We ran r2SCAN on the neutral Co vacancy in fluorite-type cobalt disilicide in Fm-3m (at the Co-rich extreme) and found that its defect formation enthalpy ΔHf is 2.0 eV. We ran r2SCAN on the neutral Al vacancy in AlZr3N in Cmcm (at the Al-rich extreme) and found that its defect formation enthalpy ΔHf is 3.0 eV. When the neutral Pb vacancy in galena (lead sulfide) (at the Pb-rich extreme) is calculated with r2SCAN+rVV10, the defect formation enthalpy ΔHf is 1.9 eV. When the neutral Ni vacancy in NiLa2O3F2 in Cccm (at the Ni-rich extreme) is calculated with r2SCAN+U, the defect formation enthalpy ΔHf is 3.0 eV. When a neutral Ba vacancy in BaSn2 in P-3m1 (Ba-rich) is calculated with r2SCAN, the defect formation enthalpy ΔHf is 2.8 eV. When the neutral Ag vacancy in Ag2GeS3 in Cmc21 (at the Ag-rich extreme) is calculated with r2SCAN, the defect formation enthalpy ΔHf is 0.8 eV. We ran r2SCAN on the neutral Ru vacancy in Ru4Nb5Si4 in I4/m (at the Ru-rich extreme) and found that its defect formation enthalpy ΔHf is 2.3 eV. We ran r2SCAN+rVV10 on the neutral In vacancy in InBiSe in Pnma (at the In-rich extreme) (remark: ends as Bi on In's site beside a vacancy of Bi) and found that its defect formation enthalpy ΔHf is 2.4 eV.